First-principles data

[HSE06] 3C-SiC in F-43m, point defect Co_Si, 3C polytype, charge -2, spin 3/2, about Td symmetry, nucleus: C with 4 Si at 1.87 to 1.90 Å, 3.61 Å from the atom with the most spin, mean of 12 alike: ¹³C hyperfine A-tensor eigenvalue closest to zero = 0.47 MHz, ¹³C hyperfine principal value A2 (intermediate in magnitude) = -0.50 MHz, largest-magnitude principal value of the ¹³C hyperfine tensor = -0.59 MHz, core-polarization contribution to the ¹³C isotropic hyperfine coupling constant = -0.09 MHz